perovskite InCrO3, (100) face, slab thickness = 5.4 Å by hybrid DFT (HSE06) (remark: not the ground state) => surface energy 1.58 J/m²
tetragonal V4CrCo [P4/mmm, no. 123], (110) face, slab thickness = 4.1 Å by PET-OMat-S (machine-learned potential) => surface energy 2.64 J/m²
tetragonal AgCuAl2S4 [I-42m, no. 121], (100) face, slab thickness = 10.6 Å by PET-MAD-S 1.6+D3(BJ) (machine-learned potential) => surface energy 1.41 J/m²
monoclinic CoNi2Se4 [C2/m, no. 12], (001) face, slab thickness = 15.9 Å by HSEsol (remark: doubtful: it includes the strain energy of another functional's geometry) => surface energy 1.02 J/m²
tetragonal La4YSe5 [I4/mmm, no. 139], (110) face, slab thickness = 6.0 Å by hybrid DFT (HSE06) (remark: doubtful: it includes the strain energy of another functional's geometry) => surface energy 0.43 J/m²
monoclinic Nb2O3 [C2/c, no. 15], (110) face, slab thickness = 8.8 Å by r2SCAN+D3(BJ)-ATM (remark: doubtful: it includes the strain energy of another functional's geometry) => surface energy 2.13 J/m²
monoclinic InGa2P3 [C2/m, no. 12], (100) face, slab thickness = 17.9 Å by DFT-PBEsol => surface energy 0.83 J/m²
PdAu4Ag4 [I4/mmm], (001) surface, 8.0 Å film by hybrid DFT (HSE06) (remark: doubtful: it includes the strain energy of another functional's geometry) => surface energy 0.99 J/m²
monoclinic Hg2Zn3Te5 [Cm, no. 8], (010) face, slab thickness = 8.8 Å by DFT (r2SCAN) => surface energy 0.22 J/m²
monoclinic Y2O3 [C2/m], (001) surface, 14.0 Å film by SevenNet-0 (machine-learned potential) => surface energy 1.81 J/m² [experiment: Y2O3 (monoclinic, C2/m): mean surface energy = 2.78 J/m² (surface enthalpy)]
Y2RhGa3 [P63/mmc], (10-10) surface, 9.4 Å film by r2SCAN+rVV10 => surface energy 1.33 J/m²
Ir2Sn3 [C2/c], (100) surface, 9.9 Å film by hybrid DFT (HSE06) (remark: doubtful: it includes the strain energy of another functional's geometry) => surface energy 1.08 J/m²
monoclinic CdHg4S5 [Cm, no. 8], (010) face, slab thickness = 4.2 Å by DFT-PBEsol => surface energy 0.22 J/m²
monoclinic Ga2Al2NP3 [Cm, no. 8], (010) face, slab thickness = 7.3 Å by WC (remark: doubtful: it includes the strain energy of another functional's geometry) => surface energy 0.78 J/m²
hexagonal Sc4SnBiN2 [P-6m2, no. 187], (11-20) face, slab thickness = 5.0 Å by DFT (r2SCAN) => surface energy 1.29 J/m²
Lu2Te3 [Fddd], (001) surface, 18.9 Å film by MACE-MPA-0 (machine-learned potential) => surface energy 0.35 J/m²
rhombohedral Mn [R-3m, no. 166], (0001) face, slab thickness = 9.9 Å by vdW-DF-cx (remark: doubtful: it includes the strain energy of another functional's geometry) => surface energy 3.37 J/m²
rhombohedral Rh2Co3 [R-3m, no. 166], (10-11) face, slab thickness = 6.7 Å by DFT-PBEsol => surface energy 2.66 J/m²
trigonal Sc3Pd2Cu [P-3m1, no. 164], (10-10) face, slab thickness = 4.0 Å by hybrid DFT (HSE06) (remark: doubtful: it includes the strain energy of another functional's geometry) => surface energy 1.43 J/m²
tetragonal Nb5Mo4Cu [P4/mmm, no. 123], (110) face, slab thickness = 9.1 Å by MACE-MPA-0 (machine-learned potential) => surface energy 2.32 J/m²
RbCdGeAs2 [P-1], (001) surface, 12.2 Å film by HISS (remark: doubtful: it includes the strain energy of another functional's geometry) => surface energy 0.57 J/m²
tetragonal Sc4ZrN4 [I4/m, no. 87], (101) face, slab thickness = 11.4 Å by DFT (r2SCAN) => surface energy 1.98 J/m²
tetragonal Ir2PdSi2 [P4/mbm, no. 127], (100) face, slab thickness = 10.5 Å by hybrid DFT (HSE06) (remark: doubtful: it includes the strain energy of another functional's geometry) => surface energy 2.32 J/m²
orthorhombic SrAu2SiSe4 [I222, no. 23], (100) face, slab thickness = 9.8 Å by r2SCAN+D4 => surface energy 0.61 J/m²